[r2SCAN meta-GGA] scandium gallium sulfide Sc5GaS4 (I4/m): absorptive part of the interband relative permittivity at 3 eV = 6.8, absorptive part of the interband relative permittivity at 5 eV = 5.2
[r2SCAN meta-GGA] Sr3YSn12 (P4/mmm): absorptive part of the interband relative permittivity at 3 eV = 7.8, absorptive part of the interband relative permittivity at 5 eV = 5.2
[r2SCAN meta-GGA] ScIrGa (P-62m): absorptive part of the interband relative permittivity at 3 eV = 16, absorptive part of the interband relative permittivity at 5 eV = 9.5
[r2SCAN meta-GGA] dysprosium cobalt boride DyCo3B2 (P6/mmm): absorptive part of the interband relative permittivity at 3 eV = 12, absorptive part of the interband relative permittivity at 5 eV = 8.9